DFT results

According to r2SCAN shifted to the HSE06 gap, monoclinic Sr<sub>2</sub>LaPaN<sub>4</sub> in P2/m has a calculated absorption threshold measured from the band-gap energy of 0.31 eV, a direct-transition absorption onset at α = 10 × 10⁴ cm⁻¹ of 2.65 eV, a 589 nm absorption coefficient due to k-conserving transitions of 1.7 per μm and an ideal solar cell efficiency for a 0.5 μm thick absorber with direct absorption only of 18.8 %.
According to r2SCAN+rVV10 shifted to the HSE06 gap, KBiS2 in R-3m has a calculated absorption threshold measured from the band-gap energy of 0.56 eV, a direct-transition absorption onset at α = 10 × 10⁴ cm⁻¹ of 2.98 eV, a 589 nm absorption coefficient due to k-conserving transitions of 0.00 per μm and an ideal solar cell efficiency for a 0.5 μm thick absorber with direct absorption only of 7.9 %.